Computed values

r²SCAN+U predicts that Fe13Ti7O30 (P1) has a bulk modulus K of 191 GPa.